crystal	symmetry	theory	result
(H6IO6)(HSO4)	P-1	r²SCAN+rVV10	elastic constant (C44) 18.7 GPa; elastic constant (C55) 12.1 GPa; elastic constant (C66) 10.3 GPa; elastic constant (C14) -2.4 GPa; elastic constant (C15) -0.3 GPa; elastic constant (C16) -0.1 GPa
cubic TiCu3NaSe4	No. 215	r²SCAN	energy above hull 0.0 meV/atom; cohesive energy 3.86 eV/atom; density 4.77 g/cm³
orthorhombic Bi2InCs3	No. 72	r²SCAN+rVV10	electron mass (along a) 0.14 m_e; electron mass (along c) 0.14 m_e; electron mass (along b) 0.18 m_e
rhombohedral Pm6IO12	No. 148	r²SCAN	volume 15.2 Å³ per atom
orthorhombic AlGaFe	No. 47	r²SCAN	states at the Fermi level 0.087 per eV per atom
orthorhombic Pt2Ni3Ti3	No. 47	r²SCAN	net moment 0.22 μB per atom
TmAgSi	P-62m	r²SCAN	field gradient Vzz (Ag) -1.74 ×10²¹ V/m²; field gradient's asymmetry (Ag) 0.09
ErRh4B4	P42/nmc	r²SCAN	wavelength (dip in reflectance) 500 nm; reflectance (dip in reflectance) 48 %